Simulation summary

Within transition-state theory on r²SCAN+rVV10, one HF molecule in OSG (SiCOH) with one methyl group per Si atom (modeled as Si₂₂C₂₂O₃₃H₆₆) (remark: not checked against measurements; the glass is a bond-switching model; uncertain by an order of magnitude or more; a real film may be far more permeable; in some cells a lower path may be missing, or one of the path's saddles is unconfirmed, so the barrier may be too low, or the top is approximate, as no saddle converged) is found to have a log10 of the permeability coefficient in mol/(m·s·Pa) at infinite dilution and 200 °C, median over 5 simulation cells of -13.3 and a log10 of the permeability coefficient in mol/(m·s·Pa) at infinite dilution and 400 °C, median over 5 simulation cells of -13.6.

One CO molecule in glassy Si₄O₅N₂ was studied in transition-state theory on rev-vdW-DF2 on r²SCAN+rVV10 geometries (remark: not checked against measurements; a learned potential made the glass; for the intact gas, which may also react with the glass; uncertain by an order of magnitude or more; a real film may be far more permeable), where its log10 of the permeability coefficient in mol/(m·s·Pa) at infinite dilution and 25 °C, median over 5 simulation cells equals -43.5, its log10 of the permeability coefficient in mol/(m·s·Pa) at infinite dilution and 200 °C, median over 5 simulation cells equals -33.2, its log10 of the permeability coefficient in mol/(m·s·Pa) at infinite dilution and 400 °C, median over 5 simulation cells equals -27.9 and its log10 of the permeability coefficient in mol/(m·s·Pa) at infinite dilution and 900 °C, median over 5 simulation cells equals -22.4.